DFT results

| compound | case | theory | remark | ΔE_rxn for re-adsorbing the most weakly bound molecule [eV] |
|---|---|---|---|---|
| bare Mo(110) slab | full inhibitor layer of butyltrihydroxysilane (bound by Si(nBu)(OH)3 → SiC4H11O3* + ½ H2), surface cell area 1.54 nm², 5.2 molecules nm⁻² | rev-vdW-DF2//r2SCAN+rVV10 | r2SCAN+rVV10 missed its lab check on layers' densities and losses; its electronic state is in doubt; other bonds change too | -0.66 |
| OH-terminated amorphous SiO2 (4.1 OH nm⁻²) | full inhibitor layer of isopropanol (bound by iPrOH → C3H7O* + H*, opening a bond of the surface), surface cell area 1.45 nm², 1.4 molecules nm⁻² | ωB97M-V//r2SCAN+rVV10 | r2SCAN+rVV10 missed its lab check on layers' densities and losses; one more molecule would fit; one patch of a glass that a learned potential made; sensitive to the site; the layer with a gap isn't in its best packing; the slab has a lower form; this layer may not form | -1.99 |